First-principles data

## Ir8Cu [I4/mmm]
r2SCAN meta-GGA results
cell volume per atom: 14.0 Å³/atom

## ScPb2TaO6 [P4/mmm], at 16 GPa
r2SCAN meta-GGA results
cell volume per atom: 12.5 Å³/atom

## KCuZnO2 [C2/m]
DFT (PBEsol) results
cell volume per atom: 15.1 Å³/atom

## Bi2S2Te [Immm]
PET-OMat-S (machine-learned potential) results
cell volume per atom: 33.6 Å³/atom

## K4NiO4 [C2/m], spins alternating (001) planes
DFT (PBEsol) results
cell volume per atom: 17.2 Å³/atom

## B7N5P2 [R3m], -0.75% equibiaxial strain in (11-20)
r2SCAN meta-GGA results
cell volume per atom: 7.3 Å³/atom

## BaHfS4 [C2/c]
DFT (PBEsol) results
cell volume per atom: 28.9 Å³/atom

## Ti2SiGe3 [C2]
PET-OMAD-S (machine-learned potential) results
cell volume per atom: 15.1 Å³/atom